Calculated properties

1. triclinic ZrF$_4$·3H$_2$O (space group P-1): r2SCAN+rVV10 shifted to the HSE06 gap refractive index at 589 nm (at 54° from c) 1.49, refractive index at 589 nm (at 15° from a) 1.51, refractive index at 589 nm (at 36° from c) 1.58
2. monoclinic La$_6$Ge$_2$PS$_3$ (space group C2/m): r2SCAN+rVV10 states at the Fermi level 0.22 per eV per atom